Simulation summary

Calculations on CaScSiB7 (Pmc21) with r²SCAN yield a magnetization M of 0.00 μB/atom.

With r2SCAN+U, we obtain for Cs2Ba2V3F12 (P-3, No. 147) a magnetization M of 0.00 μB/atom.

With r2SCAN+rVV10, we obtain for K2NaSb (P6_3/mmc, No. 194) a magnetization M of 0.00 μB/atom.

Calculations on Ba2CaBiO6 (R-3, No. 148) with PBE yield a magnetization M of 0.10 μB/atom.

Calculations on RbKMnCl5 (P4/mmm, No. 123) with r2SCAN+U yield a magnetization M of 0.00 μB/atom.

Calculations on SrMgPF (P4/nmm, No. 129) with r2SCAN+rVV10 yield a magnetization M of 0.00 μB/atom.

Calculations on W2ReBC (Cmcm, No. 63) with r²SCAN yield a magnetization M of 0.00 μB/atom.

With r2SCAN+U, we obtain for TlNbF6 (Fm-3m, No. 225) a magnetization M of 0.00 μB/atom.

With r2SCANh, we obtain for MgZnBe2Se4 (Pm, No. 6) a magnetization M of 0.00 μB/atom.

With r2SCAN+rVV10, we obtain for Cr3Se3Br2Cl (P31m) a magnetization M of 1.00 μB/atom.

With r2SCAN+U, we obtain for U16O31 (I-43m, No. 217) (remark: the magnetic order is undecided) a magnetization M of 0.72 μB/atom.

With r2SCAN+U, we obtain for KMn2F6 (Cm, No. 8) a magnetization M of 1.00 μB/atom.

Calculations on Sc4NiSi5 (Pmmn, No. 59) with PBE yield a magnetization M of 0.00 μB/atom.

With r²SCAN, we obtain for Zr5Fe2H12 (Cmmm, No. 65) a magnetization M of 0.00 μB/atom.

Calculations on AgNiF3 (Pm-3m, No. 221) with PBE+U yield a magnetization M of 0.00 μB/atom.

With PBE, we obtain for Ce2Mo2C3 (C2/m, No. 12) a magnetization M of 0.00 μB/atom.

Calculations on RaHfF6 (R-3, No. 148) with r2SCAN+rVV10 yield a magnetization M of 0.00 μB/atom.

With r²SCAN, we obtain for Pa2SiO7 (I222) a magnetization M of 0.00 μB/atom.

With r2SCAN+rVV10, we obtain for PbSn2F6 (P1, No. 1) a magnetization M of 0.00 μB/atom.

Calculations on AuTeI (P21/c) with r2SCAN+D3 yield a magnetization M of 0.00 μB/atom.

Calculations on Tl2HfO2F2 (Cmmm, No. 65) with HSE06 yield a magnetization M of 0.00 μB/atom.

With r²SCAN, we obtain for Ag2AlCrO4 (R-3m, No. 166) a magnetization M of 0.00 μB/atom.

Calculations on K2BaPt2 (Ibam) with PBE yield a magnetization M of 0.00 μB/atom.

Calculations on CsNbI3 (P-6m2, No. 187) with r2SCAN+rVV10 yield a magnetization M of 0.00 μB/atom.